{"compound": "GeTaF7", "space_group": "P21/m", "method": "r2SCAN+rVV10", "Ge 4s orbital occupancy per atom": 1.8, "centroid of the occupied Ge 4s PDOS (E_VBM = 0) [eV]": -3.10, "Ge 4p orbital occupancy per atom": 0.8, "centroid of the occupied Ge 4p PDOS (E_VBM = 0) [eV]": -3.52, "Ta 5d orbital occupancy per atom": 2.0, "centroid of the occupied Ta 5d PDOS (E_VBM = 0) [eV]": -4.92}
{"compound": "Np2KS4", "space_group": "No. 10", "method": "r2SCAN+rVV10", "K 3p orbital occupancy per atom": 6.0, "barycentre of the filled part of the K 3p band referenced to the Fermi energy [eV]": -14.29, "Np 6d orbital occupancy per atom": 2.1, "Np 5f orbital occupancy per atom": 4.0, "barycentre of the filled part of the Np 5f band referenced to the Fermi energy [eV]": -1.18, "S 3p orbital occupancy per atom": 4.6}